DFT results

compound & space group & case & functional & remark & result \\
\hline
AlMnTlF6 & P312, #149 & Tl_i⁰, 27-atom host supercell & DFT (PBEsol) & - & net spin moment of the cell 14 μB; largest spin moment on one atom 4.330 μB \\
lithium hydrogen selenide & Cc, #9 & V_Li⁰, 72-atom host supercell & WC & doubtful: the moment doesn't fit the electron count, so bands are partly filled on this k-mesh & net spin moment of the cell 0.502 μB; largest spin moment on one atom 0.151 μB \\
Sr2Cs2AsSb & P4mm, #99 & V_Cs⁰ (14-fold site), 24-atom host supercell & hybrid DFT (HSE06) & - & net spin moment of the cell 1 μB; largest spin moment on one atom 0.145 μB \\
tausonite (strontium titanate) & - & Ce_Sr, 12.5% Ce doping & DFT (r2SCAN) & doubtful: the moment doesn't fit the electron count, so bands are partly filled on this k-mesh & net spin moment of the cell 0.685 μB; largest spin moment on one atom 0.928 μB \\
BaCaAs2 & P-6m2 & Si substituting for As, 1 in 16 & optB88-vdW & - & net spin moment of the cell 0.976 μB; largest spin moment on one atom 0.142 μB \\
Sc2Bi3SbTe9 & P1 & neutral Bi vacancy (site 3 of 3), 30-atom cell & rVV10 & doubtful: the moment doesn't fit the electron count, so bands are partly filled on this k-mesh & net spin moment of the cell 0.671 μB; largest spin moment on one atom 0.135 μB \\
rhombohedral barium titanate & R3m, #160 & Ge_O, site fraction 1/21 & DFT (r2SCAN) & - & net spin moment of the cell 2 μB; largest spin moment on one atom 0.657 μB \\
MgGeNb2O8 & Cm & Sn substituting for Nb (site 2 of 2), 1 in 8 & DFT (r2SCAN) & - & net spin moment of the cell 1 μB \\
NiMnS4 & - & P_S (next to 1 Mn and 2 Ni) in a sheet, site fraction 1/24 & hybrid DFT (HSE06) & - & net spin moment of the cell 19 μB; largest spin moment on one atom 3.393 μB \\
WBa2O5 & Pnma, #62 & Cs_Ba (site 1 of 2), site fraction 1/8 & r²SCAN+rVV10 & - & net spin moment of the cell 1 μB; largest spin moment on one atom 0.253 μB \\
GeNO2 & Pm, #6 & As_Ge (site 2 of 2), site fraction 1/8 & TM & - & net spin moment of the cell 1 μB; largest spin moment on one atom 0.207 μB \\
RuNaF6 & R-3, #148 & Rh_Ru, site fraction 1/4 & DFT (r2SCAN) & doubtful: it relaxed to a cell whose proportions differ from the given one's by over 8% & net spin moment of the cell 11 μB; largest spin moment on one atom 2.189 μB \\
Zn3Mg5O8 & R-3m, #166 & Cu_Mg (site 2 of 3), 6.67% Cu doping & hybrid DFT (HSE06) & - & net spin moment of the cell 1 μB; largest spin moment on one atom 0.769 μB \\
Al3CrZn2O8 & R-3m, #166 & O_i⁰, 28-atom host supercell & r²SCAN+rVV10 & - & net spin moment of the cell 6 μB; largest spin moment on one atom 2.517 μB \\
CaMn2Bi2 & P-3m1 & Ga substituting for Mn, 1 in 12 & DFT (PBEsol) & doubtful: the moment doesn't fit the electron count, so bands are partly filled on this k-mesh & net spin moment of the cell 5.618 μB; largest spin moment on one atom 4.043 μB \\
zinc oxide & P3m1, #156 & V_Zn⁰ (site 1 of 6), 36-atom host supercell & rev-vdW-DF2 & doubtful: the moment doesn't fit the electron count, so bands are partly filled on this k-mesh & net spin moment of the cell 1.158 μB; largest spin moment on one atom 0.248 μB \\